IrNiCuAl, (110) surface slab, about 8 Å thick, with Pt for the outermost Al / LDA / N(E) within ~0.2 eV of EF 1.076 states/eV per atom
PtAu3 in Pmmm, (110) surface, 4.6 Å film / TM / N(E) within ~0.2 eV of EF 0.700 states/eV per atom